Simulation summary

| Crystal | System | Functional | Remark | Result |
|---|---|---|---|---|
| (101)-oriented α-cristobalite SiO2 with a single-silanol surface concentration of 4.9 × 10¹⁴ cm⁻² | N atom (in C8H17CoN2; bonded to 2 C and Co; accepting an H bond from O; one of 2 alike) of the adsorbed product of the step O-H* + Co(iPr-amd)2 → O-Co(iPr-amd)* + HiPr-amd (iPr-amd = N,N'-diisopropylacetamidinato), coverage 0.61 per nm² | PBEsol ΔSCF on r2SCAN+rVV10 geometries | not checked against measurements; the product may have lower forms | N 1s CLS relative to N coordinated to 3 H in an isolated NH3 molecule -2.07 eV |
| clean Ru(0001) surface | N atom (bonded to 2 C and Hf) of intact adsorbed Hf(NEt2)4, coverage 0.63 per nm² | RPBE ΔSCF on r2SCAN+rVV10 geometries | not checked against measurements; the hole is probably overscreened in this small cell; a charge-transfer final state, so the main line may lie higher | core-level N 1s binding-energy shift (relative to N bonded to 2 C and Hf in gaseous Hf(NEt2)4, after adding the adsorbate-free surface's work function) 0.18 eV |
| amorphous InGaZnO4 with 6.9 OH groups/nm² | N atom (in C5H14NOSn; bonded to 2 C and Sn, and to Ga of the surface) of the adsorbed product of the step O-Sn(iPr)(NMe2)2* + H2O → O-Sn(iPr)(NMe2)(OH)* + HNMe2 (earlier: Sn(iPr)(NMe2)3 binds at O-H and loses NMe2 as HNMe2), coverage 0.86 per nm² | HSE06 ΔSCF on r2SCAN+rVV10 geometries | not checked against measurements; one small patch, and a learned potential made the glass; the surface is metastable, as it has a lower form; the product may have lower forms | core-level N 1s binding-energy shift (relative to N bonded to 2 C and Sn in gaseous Sn(iPr)(NMe2)3) 0.66 eV |
| Al2O3 layer on the (0001) surface of GaN | N atom (bonded to 3 Ga at 1.85 Å; 2.1 Å from the defect's centre; 3.5 Å into the GaN from the interface at the N face (000-1) of GaN) at a Ga vacancy (charge -2; spin moment 1 μB; 4.2 Å into the GaN from the interface at the N face (000-1) of GaN) in a stack | PBEsol ΔSCF on HSE06 geometries | atoms' shifts narrowly missed their lab check; one small model of the interface; the glass has partly ordered; the mean of any spin-split line | N 1s core-level shift relative to the mean binding energy inside defect-free GaN -2.03 eV |